According to DFT (PBEsol), tetragonal MgSc₂Fe intermetallic (P4/mmm) (biaxially strained by +1% in the (001) plane) has a volume of 19 Å³ per atom.